Calculated properties

A surface Ta atom (bonded to 5 N, and to C of the adsorbate; 0.5 Å below the adsorbate-free surface's top heavy atom; one of 2 alike) beside intact adsorbed Ru(EtCp)2 on bare cubic TaN(100), distorted (coverage 0.65 per nm²) was studied in RPBE ΔSCF on r2SCAN+rVV10 geometries (remark: its lab check passed, but had no case like this; the thin slab distorts; the surface is metastable, as it has a lower form; a lower magnetic state wasn't used; partly dissociated, with a bond stretched by over 18%; the slab is probably too thin, so it may be 0.4 eV off; its calibration, in a metal, may not carry over; a bond of the surface opens), where its Ta 4f7/2 core-level binding energy (CLBE, Fermi-level reference, aligned to one measured peak) equals 23.76 eV.
Within PBEsol ΔSCF on r2SCAN+rVV10 geometries, a Ta atom (in Cl4Ta; bonded to 4 Cl, and to 2 O of the surface) of reacted TaCl5 (split into Cl4Ta (on Hf and O) and Cl (on Hf)) on bare monoclinic HfO2(001) (coverage 0.95 per nm²) (remark: its lab check passed, but had no case like this; the surface is metastable, as it has a lower form; its calibration, in a metal, may not carry over; other products may be lower; less sure for a transition metal in a compound) is found to have an EB(Ta 4f7/2) (adsorbate-free surface E_vac = 0, calibrated to one experimental line) of 31.70 eV.
A surface Ta atom (bonded to 2 H and 10 Ta; level with the adsorbate-free surface's top heavy atom; one of 2 alike) beside reacted SiH3(NiPr2) (split into C6H14NSi (on Ta) and 3 × H (on Ta)) on bare Ta(110) (coverage 0.81 per nm²) was studied in RPBE ΔSCF on r2SCAN+rVV10 geometries (remark: its lab check passed, but had no case like this; other products may be lower), where its Ta 4f7/2 core-level binding energy (CLBE, Fermi-level reference, aligned to one measured peak) equals 22.03 eV and its binding energy offset of the tantalum 4f7/2 photoemission peak from the substrate's own peak equals 0.46 eV.